Q: What does PBE0-D3(BJ) give for gaseous AuMe(C2Me2) (C2Me2: 2-butyne)?
A: The min. d(Au-C) (central atom–ligand) is 2.033 Å, the longest Au–C coordination distance at the Au center is 2.216 Å, the intrinsic atomic orbital charge on the central Au is 0.40 e and the QTAIM atomic charge q(Au) at the central atom is 0.10 e.